First-principles data

## rhombohedral sodium chromium selenide NaCrSe₂ (space group #166)
r2SCAN meta-GGA results
formation energy per atom: -1.1 eV atom⁻¹

## triclinic LiNbSi₂O₇·3H₂O (space group #1)
r2SCAN meta-GGA results
formation energy per atom: -2.0 eV atom⁻¹

## triclinic cesium molybdenum sulfide CsMo₄S₈ (space group #2)
r2SCAN+rVV10 results
formation energy per atom: -1.0 eV atom⁻¹

## orthorhombic lead chromium selenide PbCrSe₂ (space group #63)
r2SCAN meta-GGA results
formation energy per atom: -0.6 eV atom⁻¹

## orthorhombic ScTeCl (space group #59)
vdW-DF3-opt2 results
formation energy per atom: -1.7 eV atom⁻¹

## hexagonal Tl₃CO₃F (space group #176)
r2SCAN meta-GGA results
formation energy per atom: -1.4 eV atom⁻¹

## monoclinic ruthenium phosphide RuP₄ (space group #15)
r2SCAN meta-GGA results
formation energy per atom: -0.5 eV atom⁻¹

## rhombohedral potassium terbium fluoride K₃TbF₆ (space group #146)
r2SCAN meta-GGA results
formation energy per atom: -3.6 eV atom⁻¹

## trigonal cesium silver gallium fluoride Cs₂AgGaF₆ (space group #164)
r2SCAN+rVV10 results
formation energy per atom: -2.7 eV atom⁻¹

## monoclinic Na₂SiO₃ (space group #9)
r2SCAN+rVV10 results
formation energy per atom: -2.5 eV atom⁻¹
observed: Na2SiO3 (amorphous): formation enthalpy = -1507 kJ/mol (298.16 K, glass)

## vysotskite (PdS)
r2SCAN meta-GGA results
formation energy per atom: -0.5 eV atom⁻¹
observed: formation enthalpy = -75 kJ/mol

## Cs3BiO4 (space group Pnma)
r2SCAN+rVV10 results
formation energy per atom: -1.4 eV atom⁻¹

## cubic LiSbTe (space group #216)
DFT-LDA results
formation energy per atom: -0.3 eV atom⁻¹

## Na2LiI5 (space group C2/m)
r2SCAN+rVV10 results
formation energy per atom: -1.0 eV atom⁻¹

## tetragonal actinium ruthenium gallium boride AcRu₂Ga₂B (space group #123)
r2SCAN meta-GGA results
formation energy per atom: -0.6 eV atom⁻¹

## cubic intermetallic BaIn₃ (space group #221)
GGA-PBE results
formation energy per atom: -0.3 eV atom⁻¹